First-principles data

Formula & Case & Method & Remark & Result \\
\hline
reaction SiH2SiH2* → 2 SiH2* on Co/Si-terminated CoSi(100) precovered with 12.8 Si per nm² & slab area 1.17 × 10⁻¹⁴ cm² per cell & RPBE//rev-vdW-DF2 & not checked against measurements; the surface itself rearranges & reaction energy at infinite separation of the adsorbed species 0.15 eV \\
Zn(C2H5)(hfac) species adsorbed on a (111)-oriented rhodium surface & hfac: hexafluoroacetylacetonate & rev-vdW-DF2 & - & length of the longest O-C bond within the adsorbed species 1.38 Å; length of the longest C-F bond within the adsorbed species 1.36 Å \\
Bi-doped polar orthorhombic ZrO2 (Pca2₁) with Bi on 6.25% of cation sites and charge-compensating vacancies on 1.56% of O sites & unstressed, disorder represented by a single Zr30Bi2O63 quasirandom cell & HSE & - & mean strain-clamped static permittivity, electronic plus ionic 26.0; long-axis (a) static dielectric constant, strain-clamped 22.2; static dielectric constant along b at fixed strain 27.2; static relative permittivity ε_r along the polar c-axis at constant strain 28.5 \\
gallium zinc oxide (amorphous, 5 Ga per 1 Zn) & Ga atom (bonded to 4 O; 3.86 Å from the defect) at an O vacancy holding one H (charge +1; as H on metal; the missing O was bonded to 3 Ga; nearest metals Ga at 1.8 Å, Ga at 2.0 Å, Ga at 2.0 Å, Zn at 3.2 Å and Ga at 3.4 Å) & LAK on r²SCAN geometries & such values missed their lab check; a learned potential made the glass; includes a lasting rearrangement of the glass & ⁷¹Ga quadrupolar coupling constant C_Q -12.8 MHz \\